Simulation summary

Task: estimate the DD-PBE0 on HSE06 geometries result for Ag on Ga's site in zinc-blende GaAs (F-43m) (charge -1, spin 1/2, about C1 symmetry) (remark: sensitive to the k-mesh).
Answer: sum of Ag atomic spin populations 0.12 electrons, sum of As atomic spin populations 0.75 electrons and sum of Ga atomic spin populations 0.13 electrons

Task: estimate the LAK on r²SCAN geometries result for an O atom (bonded to 2 In and 1 Zn; 2.92 Å from the defect) at an O vacancy holding one H (charge -1; as H on metal; the missing O was bonded to 3 In and 1 Zn; nearest metals In at 2.2 Å, In at 2.2 Å, Zn at 2.3 Å, In at 2.3 Å and In at 3.1 Å) in a-InZnO (In:Zn = 1:2) (remark: such values missed their lab check; a learned potential made the glass; it may ionize in a larger cell; metals trap two of the electrons, and in HSE06 such forms are almost never as stable as charge +1).
Answer: nuclear quadrupole coupling constant C_Q of ¹⁷O -3.40 MHz